Compound  Symmetry  Case  measured  Method  ΔE_f [eV atom⁻¹]
Li2MnZrO4  I-4m2  -  -  r2SCAN+U  -2.75
hexagonal La2O3  P-3m1  -  formation enthalpy = -1793.7 kJ/mol (A-type, 298 K)  HSE06 hybrid DFT  -3.51
tetragonal Rb8Na16NbSb7Se32  I-42m, #121  -  -  HSEsol  -0.91
orthorhombic Sr4AlTaO8  Cmmm, #65  -  -  r2SCAN meta-GGA  -3.27
rhombohedral In3CrO6  R-3, #148  -  -  r2SCAN meta-GGA  -1.98
hexagonal YNi4B  P6/mmm, #191  -  -  r2SCAN meta-GGA  -0.46
hexagonal Ti24Ge8C16O  P-6m2, #187  treated as non-magnetic  -  r2SCAN meta-GGA  -0.96
orthorhombic NaAs  P2_12_12_1, #19  -  formation enthalpy = -96.2 kJ/mol (single crystal, 298.15 K)  r2SCAN meta-GGA  -0.52
tetragonal YPt2Al2  I4/mmm, #139  -  -  r2SCAN meta-GGA  -1.21
tetragonal ordered Hg0.2Cd0.8Te  I-4, #82  -  -  r2SCAN meta-GGA  -0.50
tetragonal CsMn4Cl9  I4_1/a, #88  -  -  r2SCAN+U+rVV10  -1.76
triclinic K4CoMo3O12  P-1, #2  -  -  r2SCAN+U  -2.08